formula & space group & case & functional & remark & result \\
\hline
monoclinic gallium(III) oxide & - & Pd in an interstitial position & hybrid DFT (HSE06) & a further charge may be stable; a lower state may be missing; this method missed its lab check & maximum stable charge state 4 e; lowest charge state that is stable 0.00 e \\
ferroelectric lithium niobate & - & La substitutional on Nb & r²SCAN with HSE06 band edges & a further charge may be stable & maximum stable charge state 4 e; lowest charge state that is stable -2 e \\
CuAu-ordered AlGaAs$_{2}$ & - & Cr in an interstitial position, ordered alloy & hybrid DFT (HSE06) & a lower state may be missing; a further charge may be stable; this method missed its lab check & maximum stable charge state 1 e; lowest charge state that is stable 0.00 e \\
zinc-blende GaAs & F-43m & C on As's site & r²SCAN with HSE06 band edges & this method missed its lab check & maximum stable charge state 0.00 e; lowest charge state that is stable -1 e \\
cubic indium arsenide & F-43m & Ge substitutional on As & DD-RSH-CAM & a further charge may be stable; this method missed its lab check & maximum stable charge state 0.00 e; lowest charge state that is stable -1 e \\
α-arsenic selenide & - & C substitutional on Se, site 4e (2 × As, mean bond length 2.41 Å) & r²SCAN+rVV10 with HSE06 band edges & a further charge may be stable; a lower state may be missing & maximum stable charge state 0.00 e; lowest charge state that is stable -2 e \\
3C-SiC & F-43m & Sc on Si's site & DD-RSH-CAM & a further charge may be stable; this method missed its lab check & maximum stable charge state 0.00 e; lowest charge state that is stable -1 e \\
sphalerite zinc telluride & - & Ni substitutional on Zn & r²SCAN+rVV10 with HSE06 band edges & this method missed its lab check & maximum stable charge state 0.00 e \\
rocksalt magnesium oxide & - & Er substitutional on Mg & DD-RSH-CAM & a further charge may be stable; this method missed its lab check & maximum stable charge state 1 e; lowest charge state that is stable 0.00 e \\
ζ-niobium(V) oxide & - & As in an interstitial position & r²SCAN with HSE06 band edges & a lower state may be missing; a further charge may be stable & maximum stable charge state 5 e; lowest charge state that is stable -1 e \\
α-germanium selenide & Pnma & Cu substitutional on Ge & DD-RSH-CAM & this method missed its lab check & maximum stable charge state 0.00 e; lowest charge state that is stable -1 e \\
YAl3N4 & Cm & Co on Al's site, an ordered alloy, on the 2a site with 4 N neighbours at a mean 1.96 Å & r²SCAN with HSE06 band edges & this method missed its lab check & maximum stable charge state 2 e \\
zincblende aluminum arsenide & F-43m & Au in an interstitial position & DD-RSH-CAM & a lower state may be missing; this method missed its lab check & maximum stable charge state 1 e; lowest charge state that is stable -1 e \\
3R-molybdenum disulphide & - & As in an interstitial position & DD-RSH-CAM & a lower state may be missing; a charge may not be stable; a further charge may be stable; this method missed its lab check & maximum stable charge state 3 e \\
boron carbide & Cm & F substitutional on C, site 2a, first coordination shell 4 × B, average site–B distance 1.56 Å & hybrid DFT (HSE06) & - & maximum stable charge state 1 e; lowest charge state that is stable -1 e \\
substitutional defect Re_Mo in an unsupported 2H-MoTe$_{2}$ sheet one monolayer thick & - & - & hybrid DFT (HSE06) & - & highest stable charge state 1 e; stable charge state, min. -1 e \\
α-AlF3 & R-3c & Ta on Al's site & hybrid DFT (HSE06) & - & maximum stable charge state 2 e; lowest charge state that is stable -2 e \\
rhombohedral YOF & R-3m & C on O's site & hybrid DFT (HSE06) & a further charge may be stable & maximum stable charge state 6 e; lowest charge state that is stable -2 e \\
Al$_{7}$InN$_{8}$ & Cm & La substitutional on Al, ordered alloy, Wyckoff position 2a, coordinated by 4 N at an average distance of 1.91 Å & hybrid DFT (HSE06) & - & maximum stable charge state 1 e; lowest charge state that is stable 0.00 e \\
HZO & P-1 & Cu in an interstitial position, ordered alloy & hybrid DFT (HSE06) & a further charge may be stable; a lower state may be missing; this method missed its lab check & maximum stable charge state 3 e; lowest charge state that is stable -1 e \\
ferroelectric LiTaO3 & R3c & interstitial Ni & hybrid DFT (HSE06) & a further charge may be stable; a lower state may be missing; this method missed its lab check & maximum stable charge state 4 e; lowest charge state that is stable 0.00 e \\
boron nitride & F-43m & Hf substitutional on B & DD-RSH-CAM & a further charge may be stable; this method missed its lab check & maximum stable charge state 1 e; lowest charge state that is stable 0.00 e \\
cubic diamond (carbon) & - & substitutional Cd impurity & r²SCAN with HSE06 band edges & a charge may not be stable & maximum stable charge state 2 e \\
YAG (Y3Al5O12) & Ia-3d & Sn on Al's site, on the 16a site with 6 O neighbours at a mean 1.92 Å & DD-RSH-CAM & this method missed its lab check & maximum stable charge state 1 e; lowest charge state that is stable -1 e \\